Simulation summary

| compound | space group | case | theory | nearest-neighbour O–Sb distance, charge state 0 [Å] | nearest-neighbour O–Sb distance, charge state -2 [Å] |
|---|---|---|---|---|---|
| Bi3SbTe6 | R-3m | interstitial O, an ordered alloy | HSE06 | 2.00 | 2.06 |